Simulation summary

## TaNi2Al2Ge [I4/mmm, No. 139]
LDA results
remark: doubtful: it includes the strain energy of another functional's geometry
enthalpy of mixing ΔH_mix from the P4/mmm end members TaNi2Al3 and TaNi2Ge3: -46.89 meV per atom